Computed values

Task: estimate the HSE06+D3 result for C$_{6}$Cl$_{2}$N$_{2}$S$_{4}$ in P2$_{1}$/c (-1.2% (001) biaxial strain).
Answer: calculated VBM–CBM gap 1.45 eV

Task: estimate the HSEsol result for CrZr$_{5}$N$_{6}$ in C2/m (in the unit cell of Ti$_{5}$CrN$_{6}$).
Answer: calculated VBM–CBM gap 0.00 eV

Task: estimate the HSE06 result for Be3PbS4 in P-43m.
Answer: calculated VBM–CBM gap 1.47 eV

Q: What does r²SCAN0 give for SnCaBaO$_{4}$ in Cmc2$_{1}$ (in the unit cell of BaSrSnO$_{4}$)?
A: The calculated VBM–CBM gap is 5.18 eV.

Q: What does r2SCAN give for Ta$_{7}$SrO$_{9}$ in P4/mmm?
A: The calculated VBM–CBM gap is 0.00 eV.

Q: What does sX-LDA give for IrSi$_{2}$ in Fm-3m?
A: The calculated VBM–CBM gap is 0.00 eV.

Q: What does HSE06+D3(BJ) give for C$_{4}$H$_{10}$F$_{4}$GeS$_{2}$ in P2$_{1}$/c (pressure: 4.5 GPa)?
A: The calculated VBM–CBM gap is 6.06 eV.

Task: estimate the HSE06+D3(BJ) result for ScOBr (scandium oxybromide) in C2/m (in the unit cell of ScOI).
Answer: calculated VBM–CBM gap 4.70 eV

Q: What does r²SCAN+SOC give for MgLaIrGe2 in C2?
A: The calculated VBM–CBM gap is 0.00 eV.

Task: estimate the HSE06 result for Sc$_{3}$Ga$_{2}$InN$_{6}$ in Amm2 (under biaxial strain of +2% in the (001) plane, other dimensions fixed).
Answer: calculated VBM–CBM gap 1.15 eV

Task: estimate the HSE06 result for CdGd3O in R-3m.
Answer: calculated VBM–CBM gap 0.00 eV

Task: estimate the HLE16 result for MoS$_{2}$ (molybdenum disulfide) in P-6m2.
Answer: calculated VBM–CBM gap 1.24 eV

Task: estimate the r²SCAN0 result for GaAlLi$_{2}$SSe$_{3}$ in P1.
Answer: calculated VBM–CBM gap 4.80 eV

Task: estimate the HSE06 result for PdLaAs in I4$_{1}$md.
Answer: calculated VBM–CBM gap 0.00 eV

Q: What does SCAN give for Cd3ZnTe4 in P-43m?
A: The calculated VBM–CBM gap is 1.12 eV.

Task: estimate the HSE06 result for Co$_{2}$Ag$_{2}$In$_{3}$Sb$_{3}$ in P3m1 (pressure: 4 GPa).
Answer: calculated VBM–CBM gap 0.00 eV

Q: What does PBEsol+DMFT give for Pt$_{6}$CoFe$_{5}$ in Immm?
A: The calculated VBM–CBM gap is 0.00 eV.

Task: estimate the HSE06 result for SiO$_{2}$ (silica) in I4$_{1}$/amd (+1% strain applied along the [100] axis).
Answer: calculated VBM–CBM gap 7.42 eV
Experiment gives unstrained SiO2 (phase not stated) a band gap of 9.0 eV (300 K).

Q: What does LDA give for Kr (krypton) in Fm-3m?
A: The calculated VBM–CBM gap is 6.79 eV.
Experiment gives Kr (solid, Fm-3m) a band gap of 11.7 eV (from Wannier series limit, n=2 and 3 lines, optical exciton series).

Task: estimate the HSEsol result for SnSr$_{2}$Sb$_{2}$ in Cmc2$_{1}$.
Answer: calculated VBM–CBM gap 0.35 eV

Q: What does r²SCAN+rVV10 give for WMoNb$_{2}$V$_{4}$Te$_{16}$ in Amm2?
A: The calculated VBM–CBM gap is 0.00 eV.

Q: What does DSH+SOC give for Nb$_{3}$Bi$_{4}$LiO$_{14}$ in C2/c (applied [001]–[010] shear of +1.5%)?
A: The calculated VBM–CBM gap is 4.46 eV.
In the lab, unstrained Nb3Bi4LiO14 (C2/c) shows a band gap of 3.0 eV.

Q: What does LDA give for CrTi$_{3}$CN in Amm2 (120° spin-spiral state)?
A: The calculated VBM–CBM gap is 0.00 eV.

Q: What does r²SCAN+D3(BJ) give for S (sulfur) in P2$_{1}$/c (-3.6% axial strain along [001] at fixed cross-section)?
A: The calculated VBM–CBM gap is 2.36 eV.
As measured, unstrained S (Fddd) has a band gap of 2.6 eV (300 K).

Q: What does r2SCAN give for In$_{7}$NAs$_{3}$Bi$_{3}$ in R3m (in the unit cell of In$_{7}$NAs$_{3}$Sb$_{3}$)?
A: The calculated VBM–CBM gap is 0.00 eV.

Q: What does HSE06 give for Ge$_{2}$Sn$_{2}$STe$_{3}$ in Pmmm?
A: The calculated VBM–CBM gap is 0.00 eV.

Q: What does LC-ωPBE give for TiZn$_{2}$Ag$_{4}$GeS$_{8}$ in C2 (in the unit cell of Ag$_{4}$Zn$_{2}$TiGeSe$_{8}$)?
A: The calculated VBM–CBM gap is 7.26 eV.

Task: estimate the HSE06 result for Hg$_{2}$ZnTe$_{3}$ in Cmc2$_{1}$ (in the unit cell of CdHg$_{2}$Te$_{3}$).
Answer: calculated VBM–CBM gap 0.39 eV

Q: What does PBEsol give for MoW$_{3}$O$_{12}$ in I4mm (+2.4% axial strain along [100] at fixed cross-section)?
A: The calculated VBM–CBM gap is 0.34 eV.

Task: estimate the TM result for inverse Heusler GaFeTi$_{2}$ in F-43m.
Answer: calculated VBM–CBM gap 0.00 eV

Task: estimate the HSE06 result for Cu$_{3}$AsSe$_{4}$ in Pm (in the unit cell of Cu$_{3}$AsS$_{4}$).
Answer: calculated VBM–CBM gap 0.00 eV
Experimentally, unstrained Cu3AsSe4 (I-42m) has a band gap of 0.88 eV (298 K).

Task: estimate the rSCAN result for AlNiPdHf in P6$_{3}$mc.
Answer: calculated VBM–CBM gap 0.00 eV